DFT results

| formula | system | method | remark | Zn 2p BE shift vs. mean Zn BE of the defect-free film [eV] |
|---|---|---|---|---|
| amorphous InGaZnO₄ | Zn atom (with a share of the trapped electrons; neighbours O at 1.94, 1.96 and 2.09 Å; nearest metal In at 2.66 Å; 1.96 Å from the defect) at an O vacancy (charge 0; the missing O was bonded to 1 In, 2 Ga and 1 Zn; nearest metals In at 1.6 Å, Zn at 2.0 Å, Ga at 2.3 Å, Ga at 2.5 Å and Ga at 2.8 Å) | HSE06 ΔSCF on r2SCAN geometries | not checked against measurements; a learned potential made the glass | -0.33 |